We ran r2SCAN on Al on Ru's site in a stack of amorphous Al2O3 between Ru(0001) electrodes (in the electrode's outer plane at interface 1, at a site bonded to 1 O + 9 Ru, 10.5×10¹³ per cm²) (remark: one site in one model) and found that its length of the Al atom's shortest bond, to O is 1.78 Å and its Bader charge of the Al atom is 2.11 e.
When Al on Ti's site in a stack of monoclinic HfO2(010) between TiN(001) electrodes (in the electrode's outer plane at interface 1, at a site bonded to 5 N + 1 O, 9.4×10¹³ per cm²) is calculated with r2SCAN (remark: one site in one model), the length of the Al atom's shortest bond, to O is 1.84 Å and the Bader charge of the Al atom is 2.54 e.
When Al on Pt's site in a stack of monoclinic HfO2(010) between Pt(111) electrodes (in the electrode's outer plane at interface 1, at a site bonded to 1 O + 9 Pt, 9.4×10¹³ per cm²) is calculated with r2SCAN (remark: one site in one model), the length of the Al atom's shortest bond, to O is 1.81 Å and the Bader charge of the Al atom is 2.28 e.
When one Al atom replacing Ti in the TiN(111)/o-Hf₀.₅Zr₀.₅O₂/TiN(111) structure with 5.6 added O per nm² (in the electrode's outer plane at interface 1, at a site bonded to 3 N + 3 O, 6.3×10¹³ per cm²) is calculated with r2SCAN (remark: one site in one model), the length of the Al atom's shortest bond, to O is 1.93 Å and the Bader charge of the Al atom is 2.56 e.
When Al on W's site in a stack of monoclinic HfO2(010) between W(110) electrodes with 5.6 more O per nm² (in the electrode's outer plane at interface 1, at a site bonded to 1 O + 10 W, 9.4×10¹³ per cm²) is calculated with r2SCAN (remark: one site in one model), the length of the Al atom's shortest bond, to O is 1.87 Å and the Bader charge of the Al atom is 1.59 e.